Compound & Space group & System & Method & Remark & Result \\
\hline
HF attack on a Si(CH$_3$)$_3$-NHSiH$_3$ cluster representing SiCN with Si–N bond rupture in aqueous medium & - & 1 M etchant, 3 more waters treated explicitly, associative channel & PBE0-D3(BJ)/SMD//B3LYP-D4 & this method missed its lab check; the change with temperature is unreliable; ωB97M-V's Si-N barriers are far below those from measured etch rates & log10 of the Eyring rate constant per bond (s⁻¹) at 80 °C and 1 M etchant 4.5 \\
Ru(acac)3* → Ru(acac)2* + acac* on H-precovered Ru(0001) (5.0 H/nm²) & - & 1.59 nm² cell, acac: acetylacetonate & RPBE//rev-vdW-DF2 & the search may have missed a lower arrangement of the layer; DFT didn't follow the whole path; the reactant is unbound in this method, so this means little & activation energy from the adsorbed reactant 0.24 eV \\
Si(100)-(2×1) with every dimer capped by one OH and one H, the OH groups aligned on one side of the row & - & intact adsorbed AlMe2Cl, surface concentration Γ = 0.85 nm⁻² & r2SCAN on r2SCAN+rVV10 geometries & - & adsorbate-induced vacuum level shift relative to the adsorbate-free surface 0.60 eV \\
corundum (alumina) & - & Sc at the Al position, defect charge q = 0, n$_{def}$ = 1 × 10^20 cm^-3, orientation-averaged & HSE06 (partly with r2SCAN force constants) + T-matrix and Boltzmann transport & the same calculation in r2SCAN missed its lab check & κ$_L$ (300 K, defect mass perturbation only) 36.0 W/mK; κ$_{lat}$ at 300 K with the defect modeled as a pure force-constant perturbation 34.4 W/mK \\
TiF* dissociation to Ti* and F* on γ-TiAl(110) with Al termination & - & - & harmonic transition-state theory on RPBE//rev-vdW-DF2 & - & base-10 logarithm of the per-site reverse rate constant in s⁻¹ at 300 °C and unit coverages 11.1 \\
CHC adsorbed on Ni/Si-terminated NiSi(010) (axes b < a < c) & - & - & rev-vdW-DF2 & - & shortest C-Si distance (adsorbate C, surface Si) 1.91 Å; shortest C-Ni distance (adsorbate C, surface Ni) 2.11 Å; C–C bond length in the adsorbate 1.45 Å; C–H bond distance in the adsorbate 1.10 Å \\
H-transfer step from adsorbed CH$_3$N(CH$_3$)CHCN(CH$_3$)CH$_3$ to the Co(0001) surface, CH$_3$N(CH$_3$)CHCN(CH$_3$)CH$_3$* → CH$_3$N(CH$_2$)CHCN(CH$_3$)CH$_3$* + H* & - & - & harmonic transition-state theory on r2SCAN+rVV10//rev-vdW-DF2 & the same calculation in rev-vdW-DF2 missed its lab check on barriers & lg(k$_{fwd}$/s⁻¹) at 200 °C 4.1; lg(k$_{fwd}$/s⁻¹) at 300 °C 5.7; lg(k$_{fwd}$/s⁻¹) at 400 °C 6.8; base-10 logarithm of the per-site reverse rate constant in s⁻¹ at 300 °C and unit coverages 3.3 \\
NH$_2$/NH-terminated amorphous Si$_3$N$_4$ (4.3 NH$_2$/nm², 4.3 NH/nm²) & - & Mo(CO)6 adsorbed on a full inhibitor layer of CF3COOH (bound by CF3COOH + NH2* → C2O2F3* + NH3; 3.4 per nm²), less one molecule per cell,, A = 1.16 nm² per cell & ωB97M-V//r2SCAN+rVV10 & not checked against measurements; one patch of a glass that a learned potential made; the slab has a lower form & molecular adsorption energy (negative if bound) -0.72 eV \\
amorphous mixed oxide of indium, gallium and zinc in the atomic proportions 10:1:1 & - & O atom (bonded to 4 In; 3.33 Å from the defect) at interstitial H (charge +1; as a hydroxyl; nearest metals In at 2.6 Å, In at 2.7 Å, In at 2.8 Å, Ga at 3.0 Å and In at 3.2 Å) & DFT (r2SCAN) & such values missed their lab check; a learned potential made the glass; the sign means little, as η is near 1 & ¹⁷O NMR quadrupolar coupling parameter C_Q -1.85 MHz; electric field gradient asymmetry parameter 0.98 \\
second intermediate in the aqueous cleavage of the Si-N bond of Si(OPO(OH)2)(OH)2-NHSiH3 (a cluster model of nitride in phosphoric acid) by F⁻ & - & 3 further explicit waters, etchant at 1 mol/L, associative path; at this point: adduct & ωB97M-V/SMD//B3LYP-D4 & - & Si(central)–N(leaving) Wiberg index 0.40; intrinsic atomic orbital partial charge on the central silicon atom 1.90 e; IAO-derived partial atomic charge on the N being displaced -0.95 e; Wiberg bond index of the newly formed Si–F bond 0.52 \\
F$_2$ on the bare titanium (0001) surface & - & coverage 0.84 per nm², reacted: split into 2 × F (on Ti), 1 F-F bond opened & vdW-DF2 & - & shortest adsorbate–surface F–Ti distance 2.12 Å \\
gas-phase dissociative ionization e⁻ + HfCl2(OMe) → HfCl2 + OCH3⁺ (rearranged) + 2 e⁻ & - & - & r2SCAN-D4//ωB97X-D3(BJ) & not checked against measurements & thermodynamic threshold energy at 0 K 12.75 eV \\
gas-phase reaction Li(OtBu) → Li(OH) + Me2C=CH2 & - & - & PBE0-D3(BJ) & not checked against measurements & enthalpy change of the reaction at 298 K 71.3 kJ/mol; molar reaction entropy Δ_rS_m at 298 K and 1 bar 164 J/(mol K) \\
hexagonal tantalum disilicide & P6$_2$22 & C at the Si position & RPBE & not checked against measurements & E$_f$ − E$_f$,min for C sites, Ta-rich limit bounded by zero native defect formation energy 0.00 eV; E$_f$ − E$_f$,min for C sites, Si-rich limit bounded by zero native defect formation energy 1.70 eV; formation energy above that of the most favorable C site, for chemical potentials at the middle of their allowed range 0.00 eV \\
gas-phase dissociation BCl2(NHMe) → BCl2 + NHMe & - & - & B2GP-PLYP-D3(BJ)//ωB97X-D3(BJ) & not checked against measurements & bond dissociation energy D_0 5.57 eV \\
cassiterite (tin dioxide) & - & W at the Sn position, lowest-energy configuration for each charge state & hybrid DFT (HSE06) & not checked against measurements & lowest eigenvalue of the elastic dipole tensor in charge state +2, with the Fermi level at the VBM (positive for lattice expansion) -10.6 eV; elastic dipole tensor, middle principal component, q = +2, E$_F$ at VBM, positive if the defect expands the lattice -6.1 eV; largest elastic dipole eigenvalue at charge +2, Fermi energy at the valence-band maximum (positive if the lattice expands) 0.8 eV \\